First-principles data

A surface Mo atom (bonded to 10 Mo, and to O of the adsorbate; 0.1 Å above the adsorbate-free surface's top heavy atom; one of 4 alike) beside reacted Si(nPr)(OMe)3 (split into C5H13O2Si (on Mo) and CH3O (on Mo)) on bare Mo(110) surface (coverage 0.65 per nm²) was studied in r2SCAN on r2SCAN+rVV10 geometries (remark: other products may be lower), where its ground-state Bader charge of Mo equals 0.11 e, its Mo Bader charge (core-hole state, incl. hole charge) equals -0.31 e and its max–min spread in initial-state Mo 3d5/2 chemical shifts among like atoms equals 0.17 eV.
Within r2SCAN on r2SCAN+rVV10 geometries, a Mo atom (bonded to 4 N) of intact adsorbed Mo(NMe2)4 on a-Al2O3 (7.2 OH/nm²) (coverage 0.90 per nm²) (remark: one small patch, and a learned potential made the glass; the surface is metastable, as it has a lower form; at best metastable, as a reacted form is lower) is found to have a ground-state Bader charge of Mo of 1.82 e, a Mo Bader charge (core-hole state, incl. hole charge) of 1.62 e and a Bader electrons gained by the adsorbate upon core-hole creation (overestimates the charge transfer) of 0.12.
Vacancy-mediated migration of Mo in Ta2N (tantalum nitride) (P-31m, no. 162) (on Ta's site, paired with a vacancy of Ta) was studied in DFT (r2SCAN), where its Bader charge of Mo in the lowest-energy configuration equals 0.38 e, its Mo magnetic moment in the lowest-energy configuration equals 0.0 μB, its ground-state relaxation volume equals -5.7 Å3 and its shortest Mo-N distance in the lowest-energy state equals 2.11 Å.
Within DFT (r2SCAN), N on S's site next to P on S's site in 2H-MoS2 (P63/mmc) (2H polytype, at the measured lattice, charge 0) is found to have an average Bader charge of 3 Mo atoms 1.9 Å from the defect center of 1.33 e, an average Bader charge of 6 S atoms 3.4 Å from the defect center of -0.64 e, an average Bader charge of 5 S atoms 3.7 Å from the defect center of -0.64 e and an average Bader charge of 5 Mo atoms 4.9 Å from the defect center of 1.24 e.
Within r2SCAN on r2SCAN+rVV10 geometries, a Mo atom (in ClMoO2; bonded to 2 O and Cl, and to 2 N of the surface) of the adsorbed product of the step N-H* + MoO2Cl2 → N-MoO2Cl* + HCl on AlN(10-10), with one NH2 on each top Al and one H on each top N (coverage 1.08 per nm²) (remark: the product may have lower forms) is found to have a ground-state Bader charge of Mo of 2.50 e.
Within DFT (r2SCAN), Mo substituting for Rh at the (111) coherent twin boundary in Rh (Fm-3m, no. 225) is found to have a Bader charge on Mo at the site closest to the fault plane of 1.07 e, a nearest-neighbour distance of Mo at the site closest to the fault plane of 2.662 Å, a molybdenum Bader net charge away from the fault (bulk-like site) of 1.08 e, a dNN(Mo) far from the fault of 2.668 Å and a relaxation volume far from the fault of 1.5 Å3.
Within DFT (r2SCAN), Mo_i in amorphous Nb2O5 (charge +6, mean over cells' lowest sites) (remark: a learned potential made the glass) is found to have a net Bader charge of Mo of 2.81 e and a total spin moment M_tot of 0 μB.
Within DFT (r2SCAN), Mo on Ir's site in amorphous Ir45Ta55 (mean over sites) (remark: a learned potential made the glass) is found to have a net Bader charge of Mo of 0.14 e, a Bader region volume of the Mo atom of 15.4 Å3, a magnetic moment of Mo of 0.0 μB and a minimum interatomic distance to Mo of 2.61 Å.
Within r2SCAN on r2SCAN+rVV10 geometries, a Mo atom (bonded to O and 4 Cl, and to O of the surface) of intact adsorbed MoOCl4 on amorphous SiO2 with 4.1 OH per nm² (coverage 0.69 per nm²) (remark: one small patch, and a learned potential made the glass; the surface is metastable, as it has a lower form; less sure, as electrons probably drifted into a level that the hole pulls down) is found to have a Mo Bader charge (core-hole state, incl. hole charge) of 2.08 e and a Bader electrons gained by the adsorbate upon core-hole creation (overestimates the charge transfer) of 0.13.
Within DFT (r2SCAN), Mo interstitial in hydrogenated amorphous silicon carbonitride (a-SiCN:H, 39 at.% H) (charge +1, mean over cells' lowest sites) (remark: the glass is a bond-switching model) is found to have a net Bader charge of Mo of 1.00 e and a total spin moment M_tot of 1.5 μB.
Mo single atom + V_S(top) in free-standing 1T-PtS2 monolayer (where it lands from below) was studied in r2SCAN+rVV10, where its net Bader charge of Mo equals 1.07 e, its Hirshfeld moment on Mo equals 3.10 μB, its total spin moment M_tot equals 4 μB, its shortest Mo–S interatomic distance equals 2.28 Å and its shortest Mo–Pt interatomic distance equals 2.64 Å.
Mo hopping between interstitial positions in W2C (tungsten carbide) (P-31m, no. 162) was studied in DFT (r2SCAN), where its Bader charge of Mo in the lowest-energy configuration equals 0.57 e, its Mo magnetic moment in the lowest-energy configuration equals 0.0 μB, its ground-state relaxation volume equals 16.1 Å3, its shortest Mo-C distance in the lowest-energy state equals 2.18 Å and its shortest Mo-W distance in the lowest-energy state equals 2.37 Å.
Within r2SCAN+rVV10, one Mo atom on free-standing monolayer 1H-MoTe2 with one Mo vacancy (where it lands) is found to have a net Bader charge of Mo of 0.65 e, a Hirshfeld moment on Mo of 2.65 μB, a total spin moment M_tot of 2 μB and a shortest Mo–Te interatomic distance of 2.57 Å.
Mo_i in amorphous Ti35Al15N50 (relaxed from the largest voids, mean over sites) was studied in DFT (r2SCAN) (remark: a learned potential made the glass), where its Bader charge of Mo at rest equals 0.94 e, its QTAIM atomic volume of Mo at the equilibrium position equals 15.1 Å3, its on-site magnetic moment of molybdenum in its relaxed configuration equals 0.1 μB and its separation of the molybdenum atom from its closest neighbor in the relaxed state equals 2.07 Å.
Within r2SCAN on r2SCAN+rVV10 geometries, a Mo atom (in ClMoO2; bonded to 2 O and Cl, and to O of the surface) of the adsorbed product of the step O-H* + MoO2Cl2 → O-MoO2Cl* + HCl on Si0.5Ge0.5(100) surface with OH bound to the Si atom and H to the Ge atom of each dimer, on alternating sides of the row (coverage 0.82 per nm²) (remark: one random arrangement of the alloy; the product may have lower forms; less sure, as electrons probably drifted into a level that the hole pulls down) is found to have a Mo Bader charge (core-hole state, incl. hole charge) of 2.18 e and a Bader electrons gained by the adsorbate upon core-hole creation (overestimates the charge transfer) of 0.80.
Within DFT (r2SCAN), one Mo interstitial in organosilicate glass (SiCOH) with one CH3 per Si (charge 0, mean over cells) (remark: the glass is a bond-switching model; charge or spin leaves the guest in some cells; an electronic state is unsure) is found to have an atoms-in-molecules charge of Mo at the migration TS of 0.54 e, a M_tot (migration transition state) of 4.7 μB, a shortest interatomic distance to Mo at the migration transition state of 1.76 Å and a distortion energy of the amorphous matrix at the saddle point for migration of 3.89 eV.
Within r2SCAN on r2SCAN+rVV10 geometries, a Mo atom (in Cl4Mo; bonded to 4 Cl, and to 5 Co of the surface) of reacted MoCl5 (split into Cl4Mo (on Co) and Cl (on Co)) on bare Co(0001) surface (coverage 1.19 per nm²) (remark: other products may be lower) is found to have a ground-state Bader charge of Mo of 1.25 e, a Mo Bader charge (core-hole state, incl. hole charge) of 0.91 e, a site-resolved Mo spin moment in the electronic ground state of 1.18 μB, a μ_spin(Mo) with the core hole of 1.75 μB and a Bader electrons gained by the adsorbate upon core-hole creation (overestimates the charge transfer) of 1.17.
Mo migration by the interstitial mechanism in NiSi (Pnma) (axes b < a < c) was studied in DFT (r2SCAN), where its Bader charge of Mo in the lowest-energy configuration equals 0.16 e, its Mo magnetic moment in the lowest-energy configuration equals 0.0 μB, its ground-state relaxation volume equals 20.2 Å3, its shortest Mo-Si distance in the lowest-energy state equals 2.38 Å and its shortest Mo-Ni distance in the lowest-energy state equals 2.74 Å.
A Mo atom (bonded to 3 O at 2.05 to 2.25 Å and 7 Mo at 2.60 to 3.19 Å; in the electrode's outer plane) in a stack of monoclinic HfO2(010) between Mo(110) electrodes with 5.6 more O per nm² was studied in DFT (r2SCAN) (remark: one small model of the interface), where its ground-state Bader charge of Mo equals 0.75 e.
A Mo atom (in ClMoO2; bonded to 2 O and Cl, and to O of the surface) of the adsorbed product of the step O-H* + MoO2Cl2 → O-MoO2Cl* + HCl on Si(100)-(2×1), with one OH and one H on each dimer, and every OH on the same side of the row (coverage 0.85 per nm²) was studied in r2SCAN on r2SCAN+rVV10 geometries (remark: the product may have lower forms; less sure, as electrons probably drifted into a level that the hole pulls down), where its Mo Bader charge (core-hole state, incl. hole charge) equals 2.21 e and its Bader electrons gained by the adsorbate upon core-hole creation (overestimates the charge transfer) equals 0.73.
Within DFT (r2SCAN), Mo in an interstitial position in NbN (niobium nitride) (P-6m2, no. 187) is found to have a Mo Bader charge of 0.63 e, a local magnetic moment on Mo of 0.0 μB, a V_rel of 28.6 Å3, a d_min(Mo-N) of 1.90 Å and a d_min(Mo-Nb) of 2.26 Å.
A Mo atom (bonded to 6 C) of intact adsorbed Mo(CO)6 on clean surface of InGaZnO4 in the amorphous phase (coverage 0.86 per nm²) was studied in r2SCAN on r2SCAN+rVV10 geometries (remark: one small patch, and a learned potential made the glass), where its ground-state Bader charge of Mo equals 1.41 e, its Mo Bader charge (core-hole state, incl. hole charge) equals 1.13 e and its Bader electrons gained by the adsorbate upon core-hole creation (overestimates the charge transfer) equals 0.08.
Ru-site Mo at the energy barrier top for 1/3[-12-10] shear on (10-10) in Ru (P63/mmc, no. 194) was studied in DFT (r2SCAN), where its Bader charge on Mo at the site closest to the fault plane equals 0.84 e, its nearest-neighbour distance of Mo at the site closest to the fault plane equals 2.541 Å, its molybdenum Bader net charge away from the fault (bulk-like site) equals 0.84 e, its dNN(Mo) far from the fault equals 2.65 Å and its relaxation volume far from the fault equals 1.9 Å3.
Within DFT (r2SCAN), Mo_i in amorphous Ta2N (relaxed from the largest voids, mean over sites) (remark: a learned potential made the glass) is found to have a Bader charge of Mo at rest of 0.10 e, a QTAIM atomic volume of Mo at the equilibrium position of 16.1 Å3, an on-site magnetic moment of molybdenum in its relaxed configuration of 0.0 μB and a separation of the molybdenum atom from its closest neighbor in the relaxed state of 2.13 Å.
Mo replacing W in WN (tungsten nitride) (Pm-3m, no. 221) was studied in DFT (r2SCAN), where its Mo Bader charge equals 1.36 e, its local magnetic moment on Mo equals 0.0 μB, its V_rel equals -0.5 Å3 and its d_min(Mo-N) equals 2.05 Å.
Within DFT (r2SCAN), Mo_i in amorphous Ru70Ta30 (relaxed from the largest voids, mean over sites) (remark: a learned potential made the glass) is found to have a Bader charge of Mo at rest of 0.45 e, a QTAIM atomic volume of Mo at the equilibrium position of 14.0 Å3, an on-site magnetic moment of molybdenum in its relaxed configuration of 0.0 μB and a separation of the molybdenum atom from its closest neighbor in the relaxed state of 2.44 Å.
A Mo atom (bonded to 6 F, and to N of the surface) of intact adsorbed MoF6 on distorted, bare (100) slab of cubic TaN (coverage 0.65 per nm²) was studied in r2SCAN on r2SCAN+rVV10 geometries (remark: the thin slab distorts; the surface is metastable, as it has a lower form; at best metastable, as a reacted form is lower), where its ground-state Bader charge of Mo equals 2.13 e, its Mo Bader charge (core-hole state, incl. hole charge) equals 1.79 e and its Bader electrons gained by the adsorbate upon core-hole creation (overestimates the charge transfer) equals 1.17.
Within DFT (r2SCAN), an extra molybdenum atom in porous organosilicate glass (SiCOH) with a 2:3 methyl-to-Si ratio (charge +1, mean over cells) (remark: the glass is a bond-switching model) is found to have a Mo Bader charge, initial configuration of migration of 1.49 e, an initial-state total magnetic moment for migration of 3 μB, a dNN(Mo) in the initial state of migration of 1.69 Å and a strain energy of the glass in the initial state of migration of 5.89 eV.
Within DFT (r2SCAN), an extra Mo atom in hydrogenated amorphous carbon (a-C:H) with 36% H (charge +1, mean over cells' lowest sites) (remark: the glass is a bond-switching model) is found to have a net Bader charge of Mo of 1.31 e and a total spin moment M_tot of 1 μB.
Within DFT (r2SCAN), decohesion at a (111) layer of molybdenum atoms substituting for copper in Cu (Fm-3m, no. 225) (4.52 Mo per nm² or 1 per 4 primitive cells of the plane, neutral cell, cut between atomic planes 2.06 Å apart, with Mo in the crystal before cleaving) is found to have a Mo Bader charge of 0.52 e, a d_min(Mo-Cu) of 2.527 Å, a local magnetic moment on Mo of 1.23 μB and an elongation along the sheet normal of 0.16 Å.
Mo (single atom) / free-standing pristine 1L 1T-ZrS2 (where it lands) was studied in r2SCAN+rVV10, where its net Bader charge of Mo equals 0.75 e, its Hirshfeld moment on Mo equals 0.00 μB, its total spin moment M_tot equals 0 μB, its shortest Mo–S interatomic distance equals 2.31 Å and its shortest Mo–Zr interatomic distance equals 2.95 Å.
an Mo atom inserted into amorphous SiOCN containing 11% H (charge +1, mean over cells) was studied in DFT (r2SCAN) (remark: the glass is a bond-switching model), where its atoms-in-molecules charge of Mo at the migration TS equals 0.94 e, its M_tot (migration transition state) equals 3.7 μB, its shortest interatomic distance to Mo at the migration transition state equals 2.13 Å and its distortion energy of the amorphous matrix at the saddle point for migration equals 1.70 eV.